Computed values

According to r2SCAN+rVV10, an unsupported (111) nanosheet comprising 5 cationic layers of orthorhombic Pbcn-HfO2 (indexed with a = 4.9 Å, b = 5.7 Å, c = 5.2 Å, no adsorbates) (remark: not checked against measurements; it may have no barrier to the lower form; only metastable) has an E_surf (mean of both faces) of 1.71 J/m², a ΔE_tot w.r.t. the bulk P21/c phase of 632.9 meV per cation, an energy relative to the most stable structure found for this film of 80 meV per cation and a magnitude of the vacuum-level step across the film of 0.00 eV.

At the HSE06 on r2SCAN+rVV10 geometries level, a free-standing Hf0.5Zr0.5O2 slab (parent phase: polar orthorhombic Pca21, orientation: (010), cation layers: 7) (polar axis along c, alternating Hf and Zr planes, clean surfaces) (remark: not checked against measurements) shows an E_surf (mean of both faces) of 1.84 J/m², a ΔE_tot w.r.t. the bulk P21/c phase of 501.8 meV per cation and a magnitude of the vacuum-level step across the film of 0.15 eV.